crystal & case & functional & remark & binding energy ΔE$_{b}$ at E$_{F}$ − E$_{V}$(Si) = 0 (reference: H interstitial 8.3 Å into the Si, positive for a bound state) [eV] & binding energy with respect to the hydrogen interstitial 8.3 Å deep in the silicon (positive when bound) for a Fermi level in the middle of the silicon band gap [eV] & binding energy E$_{b}$ vs. H_i located 8.3 Å into the Si (E$_{F}$ at the Si CBM, positive = bound) [eV] \\
\hline
SiO$_{2}$ on (001)-oriented Si (structure model 3) & Si dangling bond (backed by three Si, a centre of the Pb family) with added H near the interface, 0.9 Å into the Si from interface 1 & HSE06 hybrid DFT & one site in one model; a lower structure may be missing; this method missed its lab check & 2.06 & 2.62 & 2.17 \\